{"formula": "hexagonal YMnGe3", "sg": "P6_3/mmc, no. 194", "xc": "r²SCAN", "saturation magnetization [T]": 0.38, "P(E_F) [%]": 41}
{"formula": "trigonal CaEu2Te3", "sg": "P-3m1, no. 164", "xc": "r²SCAN+rVV10", "saturation magnetization [T]": 0.81, "P(E_F) [%]": 100}
{"formula": "La3Rh4Sn4", "sg": "I-43m", "xc": "r²SCAN", "saturation magnetization [T]": 0.050, "P(E_F) [%]": 71}
{"formula": "triclinic Ni(O2)Cl", "sg": "P-1, no. 2", "xc": "r²SCAN+U+rVV10", "saturation magnetization [T]": 0.20, "P(E_F) [%]": 100}
{"formula": "tetragonal Nb6MoCo", "sg": "I4/mmm, no. 139", "xc": "r²SCAN", "saturation magnetization [T]": 0.065, "P(E_F) [%]": 7}
{"formula": "monoclinic MnNbTe5", "sg": "P2_1/m, no. 11", "xc": "r²SCAN+rVV10", "saturation magnetization [T]": 0.23, "P(E_F) [%]": 51}
{"formula": "BaLaMnSe4", "sg": "Cmcm", "xc": "r²SCAN+rVV10", "saturation magnetization [T]": 0.25, "P(E_F) [%]": 100}
{"formula": "Cr4GaGeC2", "sg": "P-6m2", "xc": "r²SCAN", "saturation magnetization [T]": 0.035, "P(E_F) [%]": 44}
{"formula": "trigonal K3Cu2FeF9", "sg": "P-3m1, no. 164", "xc": "r²SCAN+U", "saturation magnetization [T]": 0.17, "P(E_F) [%]": -45}
{"formula": "CoNi2InC", "sg": "P4/mmm", "xc": "r²SCAN", "saturation magnetization [T]": 0.29, "P(E_F) [%]": -8}
{"formula": "tetragonal CaY2In2", "sg": "P4/mbm, no. 127", "xc": "r²SCAN", "saturation magnetization [T]": 0.083, "P(E_F) [%]": 1}
{"formula": "Co2IrPd", "sg": "R-3m", "xc": "r²SCAN", "saturation magnetization [T]": 1.11, "P(E_F) [%]": -72}
{"formula": "tetragonal Cr3Fe2N", "sg": "P4_12_12, no. 92", "xc": "r²SCAN", "saturation magnetization [T]": 0.46, "P(E_F) [%]": -16}
{"formula": "cubic HfFe4Al", "sg": "F-43m, no. 216", "xc": "r²SCAN", "saturation magnetization [T]": 1.08, "P(E_F) [%]": -16}
{"formula": "V12SnGe3", "sg": "Pmmm", "xc": "r²SCAN", "saturation magnetization [T]": 0.099, "P(E_F) [%]": -19}
{"formula": "Sc2Zr3C4", "sg": "C2/m", "xc": "r²SCAN", "saturation magnetization [T]": 0.045, "P(E_F) [%]": -40}
{"formula": "tetragonal MnPtCu2", "sg": "I4/mmm, no. 139", "xc": "r²SCAN", "saturation magnetization [T]": 0.96, "P(E_F) [%]": -23}
{"formula": "Sr6InGa2", "sg": "Immm", "xc": "r²SCAN", "saturation magnetization [T]": 0.011, "P(E_F) [%]": 7}
{"formula": "monoclinic Ba6Bi2PTe", "sg": "P2_1/c, no. 14", "xc": "r²SCAN+rVV10", "saturation magnetization [T]": 0.025, "P(E_F) [%]": 88}
{"formula": "monoclinic Ca2MgRuO6", "sg": "P2_1/c, no. 14", "xc": "r²SCAN", "saturation magnetization [T]": 0.21, "P(E_F) [%]": 100}
{"formula": "tetragonal MnCo2InN", "sg": "P4/mmm, no. 123", "xc": "r²SCAN", "saturation magnetization [T]": 1.04, "P(E_F) [%]": -59}
{"formula": "rhombohedral Sr2Rh5Cu12", "sg": "R-3m, no. 166", "xc": "r²SCAN", "saturation magnetization [T]": 0.035, "P(E_F) [%]": -16}
{"formula": "cubic EuGaF6", "sg": "Fm-3m, no. 225", "xc": "r²SCAN", "saturation magnetization [T]": 0.50}
{"formula": "tetragonal PdRhGeO6", "sg": "P4_2nm, no. 102", "xc": "r²SCAN", "saturation magnetization [T]": 0.13}